DFT results

| Formula | Case | Theory | Remark | Potential energy gain after 1.3 fs [eV] | Potential energy gain after 8.9 fs [eV] | Potential energy gain after 16.6 fs [eV] | Potential energy gain after 24.4 fs [eV] | Potential energy gain after 33.1 fs [eV] | Potential energy gain after 35.2 fs [eV] |
|---|---|---|---|---|---|---|---|---|---|
| bare Cu(111) | one impact of a neutral 15 eV Ar atom, incident along the normal, on a line that passes 0.71 Å from Cu at the top and 1.90 Å from Cu at the top, slab at 0 K, depths below the host's highest atom, negative above it | r²SCAN molecular dynamics | one trajectory, not a mean | -0.03 | -0.02 | 0.18 | 1.28 | 7.49 | 8.93 |